Calculations on an In atom (bonded to 5 O at 2.09 to 2.25 Å) in InGaZnO₄ in the amorphous phase (quenched sample no. 2, free of defects) with HSE06 on r2SCAN geometries (remark: such values missed their lab check, which had only other elements; a learned potential made the glass) yield a ¹¹⁵In quadrupole coupling C_Q (eQV_zz/h) of 324 MHz.